Simulation summary

- non-crystalline InGaZnO4, O atom (neighbours Ga at 1.91 Å (which has 4 O), Zn at 1.93 Å (4 O), Zn at 2.13 Å (4 O), In at 2.18 Å (3 O); 2.52 Å from the defect) at an O vacancy (charge 0; the missing O was bonded to 3 In and 1 Zn; nearest metals In at 1.3 Å, In at 2.1 Å, Zn at 2.2 Å, In at 2.9 Å and Ga at 3.0 Å): LAK with a full core hole on r2SCAN geometries (remark: such values missed their lab check; a learned potential made the glass) shift of the onset of the O K-edge absorption (relative to the same atom without the defect) -0.03 eV, shift of the centroid of the O K-edge absorption (relative to the same atom without the defect) -0.17 eV